First-principles data

We ran r2SCAN on the (1 1 0) facet of Ag5Al2 (I4/mmm) (10.8 Å thick) and found that its average nearest-neighbor distance is 2.731 Å, its slab thickness between the outermost nuclei is 8.689 Å and its separation of the closest pair of atoms is 2.686 Å.
When the (1 1 0) facet of Fe5PtPd3Ni (P4mm) (7.5 Å thick) is calculated with r2SCAN, the average nearest-neighbor distance is 2.545 Å, the slab thickness between the outermost nuclei is 5.820 Å and the separation of the closest pair of atoms is 2.386 Å.
When the (0001) facet of NiSn3 (P63/m) (5.9 Å thick) is calculated with r2SCAN, the average nearest-neighbor distance is 2.621 Å, the slab thickness between the outermost nuclei is 4.091 Å and the separation of the closest pair of atoms is 2.528 Å.
We ran PBEsol on the (100) surface of MgCd4O5 (I-4) (7.8 Å film) and found that its average nearest-neighbor distance is 2.030 Å, its slab thickness between the outermost nuclei is 6.904 Å and its separation of the closest pair of atoms is 1.930 Å.
When the (11-20) facet of Zr4AlC2Sb (P-6m2) (5.0 Å thick) is calculated with r2SCAN, the average nearest-neighbor distance is 2.350 Å, the slab thickness between the outermost nuclei is 4.172 Å and the separation of the closest pair of atoms is 2.152 Å.
When the (0 0 1) facet of TaRh2 (Cmcm) (7.8 Å thick) is calculated with r2SCAN, the average nearest-neighbor distance is 2.626 Å, the slab thickness between the outermost nuclei is 5.868 Å and the separation of the closest pair of atoms is 2.577 Å.
We ran r2SCAN on the (1 1 0) facet of TaWMoSi6 (I4mm) (9.1 Å thick) and found that its average nearest-neighbor distance is 2.555 Å, its slab thickness between the outermost nuclei is 6.971 Å and its separation of the closest pair of atoms is 2.487 Å.
We ran PBEsol on a (110) film of MgZrZn2 (~12 Å thick, outermost Mg replaced by Li) and found that its average nearest-neighbor distance is 2.764 Å, its thickness excluding van der Waals radii is 9.447 Å and its substituent–host NN distance in the slab is 2.854 Å.